Computed values

| compound | space group | case | theory | remark | result |
|---|---|---|---|---|---|
| gas-phase reaction In(acac)3 + NH3 → In(NH2)(acac)2 + Hacac | - | acac: acetylacetonato | transition-state theory on PBE0-D3(BJ)//ωB97M-V | not checked against measurements; the saddle lies below the separated products; the barrier from the reactants' complex may be much higher | log10 of the rate per molecule in s⁻¹ under 100 Pa of the co-reactant (200 °C) -5.1; log10 of the rate per molecule in s⁻¹ under 100 Pa of the co-reactant (300 °C) -3.8; log10 of the rate per molecule in s⁻¹ under 100 Pa of the co-reactant (400 °C) -2.9 |
| H interstitial in amorphous In-Ga-O (In:Ga = 3:1) | - | - | HSE06 | a learned potential made the glass; the activation energy is too high, to judge by measurements | standard deviation over samples of the long-range migration barrier from the deepest site (charge +1) 0.17 eV |
| 2H-tungsten diselenide | - | selenium vacancy, 2H polytype, at the measured lattice, charge 0, atom: W with 5 Se at 2.49 to 2.53 Å, 2.5 Å from the defect | r2SCAN | the vacancy's electrons may be shared out unevenly | Bader charge of W (ground state) 0.91 e; change in the Bader charge of W (from the perfect crystal) -0.17 e |
| gallium arsenide | F-43m | ordered alloy with carbon at a site fraction x = 1/8 on the gallium sublattice, neutral Ga7CAs8 cell of symmetry F-43m, in tension along [111], other stresses relaxed | r2SCAN | run without spin, though a magnetic state lies lower at the highest stress | transverse strain (along [1-10], at 1% tensile strain) -0.2 %; transverse strain (along [1-10], at 2.5% tensile strain) -0.5 %; transverse strain (along [1-10], at 5% tensile strain) -1.0 %; transverse strain (along [1-10], at 6.2% tensile strain) -1.3 %; transverse strain (along [1-10], at 7.5% tensile strain) -1.5 %; transverse strain (along [1-10], at 10% tensile strain) -1.8 % |
| a bilayer of α-In2Se3-type Ga2S3 (fourfold side down) on α-In2Se3-type Ga2S3 (fourfold side up) in AcBbA BcCaB stacking | - | sites lettered from the bottom, anions in capitals | rev-vdW-DF2 | not checked against measurements | electrostatic potential step (vacuum above minus below) -12.3 mV; interlayer shear mode of rigid layers 15.4 cm-1; interlayer breathing mode of rigid layers 28.7 cm-1; mean electrostatic potential at the upper layer's atoms minus the lower's -13.0 mV |
| In-Ga-Zn oxide (amorphous, 3:1:2 metal atomic ratio) | - | O atom (bonded to 2 In and 1 Ga at 1.86 to 2.15 Å), defect-free, quenched sample 5 | r2SCAN | such values missed their lab check; a learned potential made the glass | quadrupole coupling C_Q of ¹⁷O 5.62 MHz; field-gradient asymmetry η 0.63 |
| Si–O bond-breaking reaction of the SiO2 model cluster Si(OH)3-OSiH3 with HF and HCl in water | - | 3 further explicit waters, etchant at 1 mol/L, its parts already together, associative path | LC-ωPBE-D3(BJ)/SMD//B3LYP-D4 | this method missed its lab check | Gibbs energy barrier at 25 °C (largest rise from the reactants or any minimum reached first) 61.8 kJ/mol; log10 of the Eyring rate per bond in s⁻¹ (25 °C, 1 mol/L of preassociated etchant) 2.0 |
| hydroxylated wurtzite ZnO(0001) surface with a bridging OH density of 5.6 nm⁻² | - | reaction O-H* + WF6 → O-WF5* + HF (first ligand exchange), 1.08 nm² cell | transition-state theory on ωB97M-V//r2SCAN+rVV10 | r2SCAN+rVV10 missed its lab check on barriers; a higher saddle may lie on the way; a more strongly bound state lies off this path; other bonds change too; the polar slab has an unscreened field | log10 of the rate constant of crossing the barrier in s⁻¹ (from the adsorbed state, 100 °C) -10.5; log10 of the rate constant of crossing the barrier in s⁻¹ (from the adsorbed state, 200 °C) -5.8; log10 of the rate constant of crossing the barrier in s⁻¹ (from the adsorbed state, 300 °C) -2.8; log10 of the rate constant of crossing the barrier in s⁻¹ (from the adsorbed state, 400 °C) -0.6 |
| borophosphosilicate glass with three B and two P to 14 Si (modelled as Si28B6P4O75) | - | reaction P=O + HF → P(F)-OH of one molecule with one P=O bond, at one 1.45 Å bond picked as typical, with the attacked P bonded to O at 1.45, O at 1.57, O at 1.57 and O at 1.58 Å, and the double bond's O to P at 1.45 Å, the 2nd of 2 such | rev-vdW-DF2 on r2SCAN+rVV10 geometries | the same calculation in r2SCAN+rVV10 missed its lab check on reaction energies; the glass is a bond-switching model | reaction energy (from the free gas and the empty glass, negative if favourable) -0.27 eV |
| single Mo_Al defect 5.3 Å beneath the Al-terminated Al3Ta(110) surface | - | - | rev-vdW-DF2 | - | height of Mo above the clean surface's top atoms -5.31 Å; displacement of Mo from the lattice site 0.02 Å; distance from Mo to the nearest Al 2.73 Å; distance from Mo to the nearest Ta 2.82 Å; Bader charge of Mo -1.01 e; largest displacement of a host atom 0.08 Å |
| reaction of aqueous Mn(HO2)2(H2O)4 with HO2⁻ to form Mn(HO2)3(H2O)3⁻ and H2O | - | ligand, in any protonation state: peroxide | ωB97M-V/SMD//B3LYP-D4 with 12 explicit outer waters | this method missed its lab check; the method's mean absolute error on like measurements is 1.8 log units | log10 of the binding constant at 25 °C 1.3; standard Gibbs energy of reaction at 25 °C -7.6 kJ/mol |
| NH3 binding to [Fe(NH3)5(H2O)]³⁺ in water (giving [Fe(NH3)6]³⁺ + H2O) | - | - | r2SCAN-D4/SMD//B3LYP-D4 with 12 explicit outer waters | the same calculation in ωB97M-V/SMD missed its lab check; the method's mean absolute error on like measurements is 1.9 log units | log10 of the binding constant at 25 °C 2.2 |